Simulation summary

aluminum nitride, Al vacancy defect paired with an interstitial H atom, charge 0, spin 1, about Cs symmetry, nucleus: Al with 4 N at 1.87 to 1.89 Å, 1.87 Å from the atom with the most spin, mean of 2 alike, the higher in isotropic coupling's size of 2 such by HSE06 => ²⁷Al C<sub>Q</sub> 2.66 MHz, quadrupole asymmetry parameter 0.72, net unpaired spin inside the atomic Voronoi polyhedron 0.000 electrons, atomic s spin population ρ<sub>s</sub> (PAW sphere) -0.003 electrons, p-orbital spin population in the atom's PAW sphere -0.005 electrons, d-projected spin magnetization within the atom's PAW sphere 0.004 electrons
α-alumina in No. 167, Sb atom occupying an Al lattice site, charge +1, spin 1/2, about C3 symmetry, nucleus: Al with 6 O at 1.81 to 1.98 Å, 2.93 Å from the atom with the most spin, mean of 3 alike by PBEsol on HSE06 geometries (remark: this charge is never the stable one) => ²⁷Al C<sub>Q</sub> -3.50 MHz, net unpaired spin inside the atomic Voronoi polyhedron -0.001 electrons